DFT results

We ran rev-vdW-DF2 on Zr(cyclo[C(CH2)CHCHCHCH])(CH3O)(MeCp)(CH3) adsorbed on Si-terminated ZrSi2(021) (axes c < a < b) and found that its C–O bond length in the adsorbate is 1.40 Å.